r²SCAN+rVV10//rev-vdW-DF2 gives an adlayer of atomic H on Si-terminated MnP-type RhSi(011) (axes b < a < c) (1.58 nm² surface supercell) (remark: not checked against measurements) an average formation energy per adsorbate at a coverage of 24.0 nm⁻², relative to gas-phase H2 of 0.01 eV.
r²SCAN+rVV10 on r²SCAN geometries gives an interstitial Sn atom in OSG (SiCOH) with two methyl groups per three Si atoms (energetically preferred site of each cell, arithmetic mean over cells) (remark: not checked against measurements; the glass is a bond-switching model) a (2+/1+) defect level above the top of the valence band of 1.92 eV and a (1+/0) defect level above the top of the valence band of 2.84 eV.
r²SCAN+rVV10 predicts that Mg/Hf co-substituted wurtzite AlN with cation-site fractions of 4.17% Mg and 4.17% Hf (cell relaxed to zero stress, single Al44Mg2Hf2N48 SQS, all units switched together via the layered hexagonal phase) (remark: not checked against measurements) has a switching barrier E_b of 188.8 meV per formula unit, an energy difference between the reversed and initial states at fixed dopant positions of 2.4 meV per formula unit and a c-axis spontaneous polarization, half the polarization change on switching of 130.5 μC/cm².
harmonic transition-state theory on r²SCAN+rVV10//rev-vdW-DF2 predicts that the reaction Ru(C2H5)Cp(CO)2* → Ru(cyclo[CCHCHCHCH])(C2H5)(CO)2* + H* on Ru(0001) precovered with 10.1 H per nm² (1.59 nm² surface supercell) (remark: the same calculation in rev-vdW-DF2 missed its lab check on clean surfaces' barriers; the search may have missed a lower arrangement of the layer; may be too fast, as any rise to the separated fragments isn't counted) has a base-10 logarithm of the forward reaction rate constant in s⁻¹ at 200 °C of 9.6, a base-10 logarithm of the forward reaction rate constant in s⁻¹ at 300 °C of 10.0, a base-10 logarithm of the forward reaction rate constant in s⁻¹ at 400 °C of 10.4 and a log10 of the reactive uptake coefficient at 300 °C, excluding site blocking by the layer of 0.0.
transition-state theory on CCSD(T)//PBE0-D3(BJ) with Lindemann falloff gives the gas-phase reaction AlH2Cl → AlH + HCl (remark: the same calculation in ωB97M-V missed its lab check on main-group rates) a lg(k/s⁻¹) at 300 °C in 100 Pa of N2 of -15.8.
LDA + Kubo-Greenwood on PBEsol geometries predicts that randomly distributed substitutional O on C sites in TiC [Fm-3m] (c = 5.8/100 per lattice site, or 12% relative to C sites only, static ions, directional average) (remark: not checked against measurements; the extrapolation to zero broadening is over 20% unsure; may be somewhat high, as the method gives the perfect crystal a resistivity too) has a ρ_0 of 53.7 μΩ-cm and a residual resistivity per unit defect concentration of 9.3 μΩ cm per % of sites.
r2SCAN meta-GGA predicts that an O atom (bonded to 1 In, 1 Ga and 2 Zn; 3.12 Å from the defect) at an O vacancy holding one H (charge +1; as H on metal; the missing O was bonded to 2 In, 1 Ga and 1 Zn; nearest metals Zn at 1.8 Å, In at 2.0 Å, In at 2.1 Å, Ga at 2.8 Å and Ga at 3.5 Å) in non-crystalline In–Ga–Zn oxide with [In]:[Ga]:[Zn] = 3:1:2 (remark: not checked against measurements; a learned potential made the glass; without the cell's charged background, about 0.2 eV higher per unit of positive charge; with the core hole its sign may differ) has an initial-state O 1s core-level shift (CLS) from the mean O binding energy in the defect-free film of -0.43 eV and an initial-state O 1s core-level shift (CLS) from the same atom's binding energy in the pristine structure of -0.06 eV.
ωB97M-V without VV10//ωB97X-D3(BJ) gives gaseous GaH2(SMe) (name: dihydrido(methanethiolato)gallium) (remark: not checked against measurements) a mean static electronic polarisability of 9.92 Å³.
rev-vdW-DF2 predicts that atomic Cl adsorbed on Si-terminated CoSi2(111) precovered with 8.1 Cl per nm² (1.12 nm² surface supercell) (remark: this method missed its lab check on clean surfaces; the surface itself rearranges) has an adsorption energy E_ads (negative = bound) of -1.74 eV and a change in adsorption energy relative to the clean surface (positive = weaker binding) of 1.49 eV.
PBEsol on r²SCAN geometries gives glide on (111) with slip vector 1/6[11-2] in GaSb [F-43m] (glide set, on the plane adjacent to a pre-existing intrinsic stacking fault, as in twinning) (remark: not checked against measurements) a γ_us (normal relaxation only, referenced to perfect crystal) of 1075 mJ/m² and a GSFE at full slip relative to the perfect crystal, out-of-plane relaxation only of 44.4 mJ/m².
HSE06 ΔSCF on r²SCAN geometries predicts that a H_{i}-v_{N} pair in w-AlN (charge 0, atom: Al with 1 H at 1.64 Å and 3 N at 1.89 to 1.91 Å, 1.6 Å from the defect) (remark: such values missed their lab check, which had only other elements) has a binding-energy shift of the Al 2p photoemission peak from its position in the defect-free material of 0.18 eV.
r²SCAN with semicore states gives an O atom (bonded to 2 In and 1 Zn at 1.87 to 2.21 Å) in amorphous InGaZnO4 (cooled at 270 K/ps) (defect-free, quenched sample 1) (remark: such values missed their lab check; a learned potential made the glass) an electric quadrupole coupling constant C_Q of the O-17 nucleus of 6.18 MHz.